According to r²SCAN+rVV10, the (100) surface of LiHgPS4 [I-4] has a semilocal electron affinity of 3.61 eV and a semilocal ionisation energy of 6.28 eV.
At the DFT-r2SCAN level, CaRu2P2 [I4/mmm] shows a shear modulus of 82 GPa and a Young's modulus of 195 GPa.
At the DFT-r2SCAN level, Pb2ZrTiO6 [I4mm] shows a density of 7.94 g/cm³, an energy above competing phases of 31 meV/atom and a cohesive energy of 5.92 eV/atom.
According to DFT-r2SCAN, the HT-TiPtGe (100) surface has a work function of 3.65 eV.
According to optB86b-vdW, Ta2Te [P4/nmm, No. 129] has a volume of 21.5 Å³ per atom.
At the DFT-r2SCAN level, the Sr13Ir2 (011) surface [P-1, No. 2] shows a surface energy of 0.37 J/m².
At the the study of a defect in DD-RSH-CAM (with r²SCAN+rVV10's lattice and size correction) level, a H interstitial defect (H_i) in Rb2MgO2 [Ibam, No. 72] shows a defect's acceptor level by DD-RSH-CAM, above the valence-band top of 4.80 eV, a defect's deepest level by DD-RSH-CAM, from the nearer band edge of 1.28 eV, an interstitial hydrogen's donor level below the conduction-band bottom, by DD-RSH-CAM of 1.28 eV and a formation energy of interstitial H⁺ at the valence-band top, from H2 gas, by DD-RSH-CAM of -2.94 eV.
At the DFT-r2SCAN level, TmPdGa2 [Cmcm, No. 63] shows a density of 9.68 g/cm³, an energy above competing phases of -37 meV/atom and a states at Fermi level of 0.35 per eV per atom.